Computed values

r2SCAN gives a free-standing (110) slab, 1.12 nm thick, of W (No. 229) (thickness: 5 atomic layers, top-side adsorbate: ordered O at 7 atoms/nm², temperature: 300 K, transport direction: [1-1-1], partitioning: atomic-sphere projection) a share of the ballistic conductance (on the adsorbed O) of 1.6 %, a share of the ballistic conductance (layer 1 from the top) of 22.6 %, a share of the ballistic conductance (layer 2 from the top) of 13.7 %, a share of the ballistic conductance (layer 3 from the top) of 14.7 %, a share of the ballistic conductance (layer 4 from the top) of 13.9 % and a share of the ballistic conductance (layer 5 from the top) of 33.6 %. RPBE predicts that silver segregated at the Mo(110)∥TiN(001) coincidence interface (areal solute density 1/0.84 nm⁻², commensurate 12:10 surface cells, θ = 26.2°, ε(TiN) = -1.9%, -4.1%) (remark: not checked against measurements; an idealized interface, with no sites tried inside the TiN) has a segregation energy from a substitutional site in bulk Mo (negative if bound) (most stable site) of -1.12 eV. r2SCAN-D4//ωB97X-D3(BJ) gives the reactant complex of the gas-phase protolysis Pt(CH3)2CpF + HF → Pt(CH3)CpF2 + CH4 (singlet) (remark: not checked against measurements) an enthalpy at 298 K relative to the separated reactants of -66.2 kJ/mol. rev-vdW-DF2//r2SCAN+rVV10 gives the etch step (*Si)(*SiH)2Si(OH) + OH(g) → Si-O-Si, with the radical bridging the two atoms whose bond has parted (OH• breaking the Si-Si chain bond) on (110) surface of silicon with one H atop every top-layer Si atom (1.25 nm² surface cell) (remark: not checked against measurements) a reaction energy (from the separated reactants to the product) of -2.18 eV. r2SCAN+rVV10 gives an N atom (bonded to 2 C and Mo) of intact adsorbed Mo(NtBu)2(NMe2)2 on amorphous SiO₂ surface at a coverage of 4.1 F atoms per nm² (adsorbed at an areal density of 0.69/nm²) (remark: one small patch, and a learned potential made the glass; the surface is metastable, as it has a lower form) a shortest bond length N-C of 1.45 Å, a longest bond length N-C of 1.46 Å, a bond length N-Mo of 1.95 Å and a height above the adsorbate-free surface's top heavy atom of 0.2 Å. HSE06 on r2SCAN geometries gives an O atom (bonded to 3 Zn; 2.98 Å from the defect) at an O vacancy holding one H (charge -1; as H on metal; the missing O was bonded to 5 Zn; nearest metals Zn at 2.0 Å, Zn at 2.0 Å, Zn at 2.2 Å, Zn at 2.4 Å and Zn at 2.5 Å) in amorphous Ga-Zn oxide (Ga:Zn = 1:5) (remark: such values missed their lab check; a learned potential made the glass; it may ionize in a larger cell; metals trap two of the electrons, and in HSE06 such forms are almost never as stable as charge +1) a quadrupole coupling C_Q of ¹⁷O of 3.52 MHz. r2SCAN+rVV10 predicts that the band of the Ge-H stretch of GeH bonded to three Ge (5 modes per cell) at the reacting site before the step Ge-H* + MoO2Cl2 → Ge-MoO2Cl* + HCl on Ge(111), with one H on each top Ge atom (1.2 nm² cell) has a harmonic wavenumber (intensity-weighted mean) of 2049 cm-1, an anharmonic wavenumber (Morse estimate) of 1968 cm-1 and a harmonic wavenumber with D in place of H of 1459 cm-1. LC-ωPBE-D3(BJ)/SMD//B3LYP-D4 with no outer waters predicts that the aqueous conversion of [ZnI2(H2O)2] (tetrahedral, singlet) to [ZnI2(H2O)4] (octahedral, singlet) (balanced by liquid water) (remark: not checked against measurements) has a standard Gibbs energy change at 25 °C of 43.2 kJ/mol. DD-r2SCAN gives O_N-Si_B in BN (No. 216) (ground-state structure at each charge state q) (remark: not checked against measurements) a lowest principal value of the elastic dipole (positive if it expands the crystal) (charge 0) of 4.1 eV, a middle principal value of the elastic dipole (positive if it expands the crystal) (charge 0) of 21.8 eV and a highest principal value of the elastic dipole (positive if it expands the crystal) (charge 0) of 43.1 eV. ωB97X-D3(BJ) predicts that the entrance-channel complex of the gas-phase MoO₂F₂ + SiH(CH₃)₃ → MoH(O)₂F + SiF(CH₃)₃ exchange reaction (S = 0) has a Si-F distance (bond that the reaction forms) of 3.17 Å and a Si-F Mayer bond order (bond that the reaction forms) of 0.00. r2SCAN on HSE06 geometries predicts that Si_Hf-Cuᵢ in baddeleyite-type HfO₂ (charge +2, spin 1/2, about C1 symmetry, nucleus: O with 1 Cu at 1.92 Å and 3 Hf at 2.13 to 2.17 Å, 1.92 Å from the atom with the most spin) has a quadrupole coupling eQVzz/h of ¹⁷O of -3.07 MHz and a net spin on the atom (in its Voronoi cell) of 0.084 electrons. HISS + one-dimensional multiphonon theory with HSE06 coupling gives interstitial H next to interstitial O in bixbyite In2O3 (Ia-3) (net spin 1 μB at charge +2 and 0 μB at charge +1, in a metastable form at charge +2) (remark: the pair isn't bound at some charges; other routes probably dominate; such values missed their lab check badly, and real capture can be far faster) a direct multiphonon capture cross-section at 300 K (electron capture at charge +2) of 8.6e-19 cm². r2SCAN+rVV10 gives the band of the skeletal bend at C bonded to O and Ru (mixed with the skeletal bend at Ru bonded to C and 9 Ru; 2 modes per cell) at the reacting site after the step W(CO)6 → W(CO)5* + CO* on adsorbate-free Ru(0001) (cell area 1.0 nm²) (remark: such values missed their lab check in r2SCAN+rVV10; the product may have lower forms) a harmonic wavenumber (intensity-weighted mean) of 433 cm-1. HSE06 on r2SCAN geometries gives InSb (F-43m) with S on 6.25% of the Sb sites (9.0×10²⁰ cm⁻³) (periodic array of neutral dopants, at the undoped r2SCAN+rVV10 lattice, no spin-orbit coupling) (remark: not checked against measurements; the mass is rough, as the band is strongly mixed) a band velocity relative to the undoped band's (corrected for the array's band folding, at the Fermi surface) of 0.92. HSE06 predicts that C_Si associated with H near the interface of SiO₂ on 4H-SiC(11-20) (interface 1, 0.9 Å inside the 4H-SiC) (remark: one site in one model) has a net spin moment (charge state +1) of 0.00 μB. HSE06 gives F on N's site with added H near the interface of Si3N4 on the polar faces of GaN (1.2 Å into the GaN from interface 1, the Ga face, (0001), of GaN against Si3N4) (remark: one site in one model; shallow levels aren't counted; its depth differs with its charge) a stable charge with the Fermi level at the VBM of GaN of 3 e and a stable charge with the Fermi level at the CBM of GaN of 1 e. DD-PBE0 on HSE06 geometries gives Cl on O's site next to N on O's site in β-Ga2O3 (C2/m) (charge +1, spin 1/2, on the O site with 3 Ga at a mean 1.91 Å and the O site with 3 Ga at a mean 1.87 Å, about C1 symmetry, nucleus: Ga with 3 O at 1.83 to 1.86 Å and 1 N at 1.90 Å, 1.9 Å from the atom with the most spin) a quadrupole coupling eQVzz/h of ⁶⁹Ga of 13.9 MHz and a net spin on the atom (in its Voronoi cell) of -0.002 electrons. r2SCAN-D4//ωB97X-D3(BJ) gives an intermediate of the gas-phase ligand exchange Mo(CH2CHCH2)Cp(CO)2 + Al(CH3)3 → Mo(CH3)Cp(CO)2 + Al(CH2CHCH2)(CH3)2 (spin multiplicity 1, containing both the breaking and the forming bonds) (remark: not checked against measurements) an enthalpy at 298 K relative to the separated reactants of 68.2 kJ/mol. BEEF-vdW on rev-vdW-DF2 geometries gives an ordered monolayer of the phosphonic acid C11H25O4P (R-PO(OH)2 → RPO3H* + H*, R = 11-hydroxyundecyl, H* on a surface anion) on clean rutile SnO₂(110) slab (2-molecule cell, 4.66 molecules/nm²) (remark: not checked against measurements; sensitive to the slab's thickness; not every molecule is bonded to the surface; a proton has passed between the heads, so the equation gives their average form) a reaction energy per molecule (from the uncoated surface and the gas, negative if favourable) of -2.83 eV. optB88-vdW//rev-vdW-DF2 gives the reaction HCOOH* → COOH* + H* on Ir(111) precovered with 1.9 (Cp) per nm² (1.61 nm² cell) (remark: the same calculation in rev-vdW-DF2 missed its lab check on clean surfaces' barriers; the layer has a lower arrangement that the search missed; the clean surface's cell may differ in width) an energy of the transition state less that on the clean surface, both relative to the gas of -0.07 eV. HSE06 on r2SCAN geometries predicts that an O atom (bonded to 3 In and 1 Ga; 3.29 Å from the defect) at an O vacancy (charge 0; the missing O was bonded to 3 In; nearest metals In at 1.6 Å, In at 2.2 Å, In at 2.6 Å, In at 2.8 Å and Ga at 3.0 Å) in amorphous In-Ga-O with In:Ga = 3:1 (remark: such values missed their lab check; a learned potential made the glass) has a quadrupole coupling C_Q of ¹⁷O of -1.54 MHz. RPBE-D3(0) on r2SCAN+rVV10 geometries gives a single F atom on suspended graphene containing a Stone–Wales defect (remark: r2SCAN+rVV10 missed the one such barrier measured; bonds of the sheet break open; partly strain, at r2SCAN+rVV10's lattice constant) an energy relative to the free atom (at the transition state for passing through) of 3.33 eV, an energy relative to ½ F2 (at the transition state for passing through) of 4.31 eV and an energy relative to an adatom on the pristine sheet (at the transition state for passing through) of 4.87 eV. harmonic transition-state theory on rev-vdW-DF2 gives the reaction MoCp2Cl2* → Mo(cyclo[CCHCHCHCH])CpCl2* + H* on Mo(110) precovered with 14.3 Al per nm² (surface cell area 1.75 nm²) (remark: this method missed its lab check on clean surfaces' barriers; may be too fast, as any rise to the separated fragments isn't counted) a log10 of the forward rate constant in s⁻¹ (200 °C) of 7.8, a log10 of the forward rate constant in s⁻¹ (300 °C) of 8.5, a log10 of the forward rate constant in s⁻¹ (400 °C) of 9.0 and a log10 of the reaction probability per collision from the gas (300 °C) of 0.0. r2SCAN gives a Zn atom (bonded to 4 O; 2.79 Å from the defect) at an O vacancy holding one H (charge -1; as H on metal; the missing O was bonded to 1 In and 2 Ga; nearest metals In at 1.8 Å, Ga at 1.8 Å, Ga at 2.4 Å, Zn at 2.8 Å and In at 2.9 Å) in amorphous oxide with a metal composition of In:Ga:Zn = 2:3:1 (remark: such values missed their lab check; a learned potential made the glass; metals trap two of the electrons, and in HSE06 such forms are almost never as stable as charge +1) a quadrupole coupling C_Q of ⁶⁷Zn of 21.2 MHz and a field-gradient asymmetry η of 0.55.